First-principles data

GaAlN2, (11-20) film, about 8 Å thick, with In for the outermost Al / PBEsol / E_vac − E_CBM 4.12 eV
Ge7Si (P3m1) / LAK / computed maximum bandgap in the neighbourhood of the Fermi energy 0.532 eV / computed highest occupied to lowest unoccupied eigenvalue gap 0.532 eV
Al2PAs (R3m), (11-20) surface, 7.9 Å film / LDA / computed Eg^dir 1.481 eV
HfSeS (Cm), 2D sheet, 2-layer stack / r2SCAN+D3(BJ) / energy of cleavage 0.34 J/m²
Cd2SSe (P3m1) / MACE-MPA-0 (machine-learned potential) / ΔEf -0.64 eV atom⁻¹
zircon-type lutetium phosphate(110), t_film = 4.8 Å / r²SCAN / mean NN distance 1.655 Å / distance between the top and bottom atomic planes of the slab 4.238 Å / minimum interatomic distance 1.522 Å
Sn3S5Se, 2D sheet / PBE (remark: doubtful) / ionization energy 6.70 eV
IrCuAl4 (I422), Cd substituting for Al, 1 in 16 / r²SCAN / density of states within about 0.4 eV of the Fermi energy 0.374 states/eV per atom
SrMg(110) (Pm-3m), t_film = 14.8 Å / PBE / density of states within about 0.2 eV of the Fermi energy 0.971 states/eV per atom
khatyrkite (Al2Cu), (101) facet, t_film = 5.6 Å / r²SCAN / work function φ 4.55 eV
CdZnSSe (P3m1), arsenic replacing sulfur (As_S) (next to 3 Cd and 1 Zn), 1 in every 8 substituted / HSE06 / computed highest occupied to lowest unoccupied eigenvalue gap 0.000 eV
InAlO3 (R32) / PBE (remark: doubtful) / reciprocal of the direction-averaged inverse hole effective mass 1.894 m_e
InGaSSe (P3m1), neutral indium-site vacancy (V_In) (next to 1 In and 3 S), 48-atom simulation cell, with respect to the elemental phases / SevenNet-0+D3(BJ) (machine-learned potential) / defect formation enthalpy ΔHf 1.85 eV
scandium niobate (C2/c) / r²SCAN / CBM effective mass 1.55 m_e
GeSb2S2Te2 (R3m), 2D sheet, 1L nanosheet / HSE06 / computed band gap Eg 0.87 eV
HfZr3Se8 (P-3m1) / LDA / volume per atom 23.3 Å³ per atom
MgZn5O6 (P3m1), chlorine replacing oxygen (Cl_O) (site 2 of 6), 1 in every 18 substituted / SCAN (remark: doubtful: it includes the strain energy of another functional's geometry) / substitution energy E_sub 2.81 eV
NaLi5CdBr8 (Immm) / SevenNet-l3i5+D3(BJ) (machine-learned potential) / ΔEf -1.61 eV atom⁻¹
Si5C3 (P-43m) / optB88-vdW / volume per atom 13.1 Å³ per atom
Hf3TiO8 (Immm) / LDA (remark: doubtful: it includes the strain energy of another functional's geometry) / mixing enthalpy with respect to P42/mnm TiO2 and P42/mnm HfO2 19.25 meV/atom
MoSSe (P-3m1), 2D sheet, 2-layer stack / optB88-vdW / ionization energy 6.03 eV
SiSn (P3m1), antimony replacing tin (Sb_Sn) (site 1 of 3), 1 in every 12 substituted / PBE (remark: doubtful) / density of states within about 0.4 eV of the Fermi energy 0.245 states/eV per atom
BeBrCl (Ima2) / r2SCAN+D3(BJ) / avg. distance from Cl to its 2 NNs 2.025 Å
TiVO4(010) (Cmmm), t_film = 12.9 Å / LDA / work function φ 5.45 eV